Simulation summary

[optB86b-vdW on r2SCAN geometries] cubic WN (Pm-3m, No. 221), vanadium in an interstitial position: atomic magnetic moment of vanadium = 0 Bohr magnetons